Computed values

At the HSE06-D3(BJ)//r2SCAN+rVV10 with a CCSD(T) cluster correction level, the etch step (*O)3GeF + HCl(g) → (*O)2GeClF + *OH (HCl breaking the Ge-O back bond; Ge in place of the reacting Si atom) on hydroxylated (101) face of α-cristobalite (SiO2) bearing 4.9 Q³ silanols per nm² (1.63 nm² cell) (remark: r2SCAN+rVV10 missed its lab check on barriers) shows an activation energy E_a with respect to the adsorbed reactant state of 1.14 eV, an E_TS (relative to separated reactants) of 0.86 eV, a backward activation energy E_a,b of 0.69 eV and an E_a,overall (largest value of later-state energy minus earlier-state energy) of 1.14 eV.
According to PBEsol ΔSCF on r2SCAN+rVV10 geometries, an O atom (bonded to C, and to Zn of the surface) of intact adsorbed acetic acid on bare, unpassivated amorphous InGaZnO4 (coverage 0.86 per nm²) (remark: its lab check passed, but had no case like this; one small patch, and a learned potential made the glass; at best metastable, as a reacted form is lower) has an O 1s core-electron binding energy (CEBE) from the adsorbate-free substrate's vacuum level on a scale anchored to one measured line of 537.94 eV and an E_B(O 1s) − E_B(substrate O 1s) of 1.85 eV.